Calculated properties

## C impurity at an interstitial site in the Σ75 asymmetric GB of fcc Rh, θ = 52.2°, (3 -4 0)/(2 -11 10), ML-potential energy ranking 17 of 141 (1 = lowest energy), solute loading 0.92 atoms per nm²
r²SCAN results
shortest C–Rh interatomic distance: 1.93 Å
carbon solute charge by Bader partitioning: -0.53 e
V_Vor of solute C: 9.6 Å3